First-principles data

a freestanding (0001)-oriented film of wurtzite GaN (P63mc, 6 cation layers thick) (2×2 cell, with 2 × (Cl⁻ added on the positive face and H⁺ added on the negative face) per 35 Å² cell) was studied in r²SCAN on r²SCAN+rVV10 geometries (remark: not checked against measurements; unsure, as the film's gap is nearly or fully closed in r2SCAN+rVV10; sensitive to the arrangement of H), where its difference in vacuum energy level, positively poled face minus negatively poled face equals -1.21 eV.
an unsupported 5-cation-layer (111) slab cleaved from ferroelectric o-HfO2 (Pca21) (polar axis c, with 1 × (O²⁻ added on the positive face and O²⁻ taken off on the negative face) per 45 Å² cell) was studied in r²SCAN on r²SCAN+rVV10 geometries (remark: not checked against measurements), where its difference in vacuum energy level, positively poled face minus negatively poled face equals 0.42 eV.
Within LDA on r²SCAN+rVV10 geometries, an unsupported 5-cation-layer (111) slab cleaved from ferroelectric o-Hf0.5Zr0.5O2 (Pca21) (polar axis c, Hf and Zr in alternate planes, with 2 × (F⁻ added on the positive face and O replaced by F on the negative face) per 45 Å² cell) (remark: not checked against measurements) is found to have a difference in vacuum energy level, positively poled face minus negatively poled face of 0.09 eV.